* trigonal hafnium zirconium nitride (HfZrN<sub>2</sub>) (P-3m1), neutral Hf vacancy (V<sub>Hf</sub>), relative to the pure elements, supercell of 32 atoms: r2SCAN E<sub>form</sub> 4.04 eV